{"formula": "Mg3HgO4", "sg": "Pmn21", "xc": "HSE", "computed direct band gap [eV]": 2.66}
{"formula": "Na3GeSe3", "sg": "P2_1/c", "xc": "HSE", "computed E_gap [eV]": 2.90}
{"formula": "ScBiTe3", "sg": "R3m", "xc": "r2SCAN+rVV10", "exfoliation energy (E_exf) [meV Å⁻²]": 22.9, "exfoliation energy without dispersion correction [meV Å⁻²]": 8.2}
{"formula": "In2AlN3", "sg": "Cmc21", "xc": "r²SCAN", "K0 [GPa]": 161}
{"formula": "Hf6CdN4", "sg": "Cmcm", "xc": "r²SCAN", "ΔHf [eV atom⁻¹]": -1.35}
{"formula": "PtSi2", "sg": "Fm-3m", "xc": "r²SCAN", "average volume per atom [Å³ per atom]": 16.0}
{"formula": "Ir6VTi5", "sg": "Immm", "xc": "r²SCAN", "modulus of rigidity [GPa]": 109, "E [GPa]": 284}
{"formula": "ZnNbTi2", "sg": "I4/mmm", "case": "(001)-oriented surface", "xc": "learned potential, on a structure that it relaxed and DFT didn't", "CO adsorption energy E_ads by machine-learned force field (MLFF-optimised geometry, not re-optimised with DFT) [eV]": -3.20}